Calculated properties

1. zinc-blende GaAs, complex formed by a Ga-on-As antisite defect and an As-on-Ga antisite defect (GaAs–AsGa), charge +1, spin 1/2, about Cs symmetry, nucleus: Ga with 4 As at 2.45 to 2.47 Å, 6.17 Å from the atom with the most spin, mean of 2 alike: HSE06 (remark: probably depends on the cell's size; sensitive to the k-mesh; the isotropic part lacks core polarization) ⁶⁹Ga principal hyperfine coupling constant (smallest in magnitude) 6.83 MHz, intermediate-magnitude principal value of the ⁶⁹Ga hyperfine tensor 7.64 MHz, gallium-69 hyperfine parameter along the principal axis of strongest coupling 27.2 MHz
2. reconstructed β-Si<sub>3</sub>N<sub>4</sub>(0001) surface, free of adsorbates, recoil ejection of Si from the surface, kick 50° from the outward normal at a random open azimuth to the Si atom, which has 3 Si-N bonds to the surface and lies 0.66 Å below the highest atom, 1.50 nm² cell at 0 K, one trajectory after a recoil of 22.33 eV, the departing fragment being the kicked atoms with any ligands that hung on them, less any that have broken away: r2SCAN molecular dynamics kinetic energy of the leaving fragment in the normal direction, t = 6.87 fs 8.50 eV, kinetic energy of the leaving fragment in the normal direction, t = 13.76 fs 9.10 eV, kinetic energy of the leaving fragment in the normal direction, t = 19.99 fs 8.31 eV, kinetic energy of the leaving fragment in the normal direction, t = 26.7 fs 6.75 eV, kinetic energy of the leaving fragment in the normal direction, t = 34.34 fs 4.59 eV, kinetic energy of the leaving fragment in the normal direction, t = 45.14 fs 2.08 eV
3. clean Si(001)-2×1, with its top two layers of Ge, band of the wag of AsH2 bonded to Ge (one mode per cell) at the reacting site after the step AsH3(g) → AsH2* + H* (at the two atoms of one dimer (bare Ge and bare Ge)), A<sub>cell</sub> = 2.4 nm²: PBEsol (remark: the product may have lower forms) vibrational frequency in the harmonic approximation 558 1/cm
4. near-interface N_O plus F in an a-Al<sub>2</sub>O<sub>3</sub>/a-InGaZnO<sub>4</sub> stack, 0.2 angstroms inside the InGaZnO<sub>4</sub> (amorphous) from interface 1: HISS (remark: one site in one model; includes a wider rearrangement of the stack; its depth differs with its charge; not checked against measurements) E<sub>b</sub>(F) at constant q = +4 (vs. free F atom, E<sub>b</sub> > 0 means bound) 4.16 eV, E<sub>b</sub>(F) at constant q = +3 (vs. free F atom, E<sub>b</sub> > 0 means bound) 4.79 eV, fluorine binding energy (positive when bound, relative to the free atom) for a midgap Fermi level in amorphous InGaZnO<sub>4</sub> 3.79 eV
5. reaction Mo(CH2CHCH2)Cp(CO)2* → Mo(CH2CHCH2)Cp(CO)* + CO* on Mo(110) precovered with 9.1 CO per nm², lateral cell area: 1.75 nm²: rev-vdW-DF2 TS Mo···C distance (bond cleavage) 2.89 angstrom, modulus of the imaginary harmonic frequency of the transition structure on a rigid slab 119 1/cm, net Bader charge on the adsorbate in the activated complex -1.80 e, zero-point vibrational energy correction to the forward reaction barrier -0.03 eV
6. RuCp2 adsorbed on Ge(100)-(2×1), with one SH and one H on each dimer, and every SH on the same side of the row, coverage 0.78 per nm², intact: ωB97M-V//r2SCAN+rVV10 (remark: not checked against measurements) E<sub>ads</sub> (negative for stable adsorption) -0.79 eV
7. gallium zinc oxide (amorphous, 1 Ga per 1 Zn), O atom (bonded to 2 Ga and 1 Zn; 3.38 Å from the defect) at an O vacancy holding one H (charge -1; as H on metal; the missing O was bonded to 1 Ga and 2 Zn; nearest metals Zn at 1.5 Å, Zn at 2.1 Å, Ga at 2.7 Å, Ga at 2.9 Å and Ga at 3.4 Å): r2SCAN (remark: not checked against measurements; a learned potential made the glass; metals trap two of the electrons; without the cell's charged background, about 0.2 eV higher per unit of positive charge; with the core hole its sign may differ) O 1s BE shift (initial state only) vs. mean O BE of the defect-free film 0.07 eV, initial-state O 1s core-level shift (CLS) from the same atom's binding energy in the pristine structure 0.00 eV
8. lattice diffusion of F in Rh: rev-vdW-DF2 (remark: the same calculation in r2SCAN missed its lab check) energy of substitutional F relative to the lowest-energy F configuration there 0.00 eV, ΔE(F_Rh–V_Rh) vs. the lowest-energy F configuration there 0.90 eV, E(F_i) − E(most stable F state there) 1.54 eV